DFT results

an adlayer of SiF on Co/Si-terminated CoSi2(110) (1.21 nm² cell) was studied in optB88-vdW//rev-vdW-DF2 (remark: not checked against measurements), where its mean formation energy per adsorbate (0.8 per nm², against HF(g), SiH4(g) and H2(g)) equals -1.84 eV, its mean formation energy per adsorbate (2.5 per nm², against HF(g), SiH4(g) and H2(g)) equals -1.83 eV, its mean formation energy per adsorbate (4.9 per nm², against HF(g), SiH4(g) and H2(g)) equals -1.78 eV, its mean formation energy per adsorbate (7.4 per nm², against HF(g), SiH4(g) and H2(g)) equals -1.78 eV, its mean formation energy per adsorbate (9.9 per nm², against HF(g), SiH4(g) and H2(g)) equals -1.75 eV and its mean formation energy per adsorbate (10.7 per nm², against HF(g), SiH4(g) and H2(g)) equals -1.64 eV.

HCOO adlayer on the Ru(0001) surface (supercell area of 1.02 nm²) was studied in optB88-vdW//rev-vdW-DF2, where its mean formation energy per adsorbate (9.8 per nm², against H2O(g), CH4(g) and H2(g)) equals 1.05 eV.

Within RPBE//rev-vdW-DF2, F-covered NiAl(110) surface with Al/Ni termination (atomic F adlayer) (supercell area of 0.94 nm²) (remark: not checked against measurements) is found to have a mean formation energy per adsorbate (1.1 per nm², against F2(g)) of -3.46 eV.

surface-bound SiH on the Si-terminated (112) plane of tetragonal-phase MoSi$_2$ (supercell area of 1.24 nm²) was studied in r2SCAN+rVV10//rev-vdW-DF2 (remark: not checked against measurements; lies above a mixture of thinner and denser layers in rev-vdW-DF2), where its mean formation energy per adsorbate (2.4 per nm², against SiH4(g) and H2(g)) equals -0.23 eV.